## interstitial N at the coincidence interface of Si-terminated CoSi2(111) with β-Si3N4(0001), most stable interstitial configuration, interfacial area of 0.49 nm² per solute, 4:1 surface-cell matching, rotated 0°, strains of -1.2% and -1.2% applied to Si3N4
DFT (r2SCAN) results
remark: not checked against measurements; an idealized interface, with no sites tried inside the Si3N4; depends on the coverage, as the cell is narrow
segregation energy from its most stable form, which pushes one Co off its site into an interstice, in bulk CoSi2 (negative if bound): -1.71 eV

## interstitial F at the Σ11 (113)[1-10] STGB in CaF2-type CoSi2, one solute per 0.94 nm² of boundary area
RPBE results
remark: not checked against measurements; it's nearly two separate defects in one place
segregation energy from its most stable form, which pushes one Co off its site into an interstice, in bulk CoSi2 (negative if bound) (most stable site): -1.55 eV

## interstitial N at the coincidence interface of Si-terminated CoSi2(111) with two sheets of graphene, solute coverage of one atom per 1.10 nm², surface unit cells matched 3:7, relative rotation 10.9°, 0.1% and 0.1% strain on graphene
r2SCAN+rVV10 results
remark: not checked against measurements; an idealized interface, with no sites tried inside the graphene
segregation energy from its most stable form, which pushes one Co off its site into an interstice, in bulk CoSi2 (negative if bound) (most stable site): -1.18 eV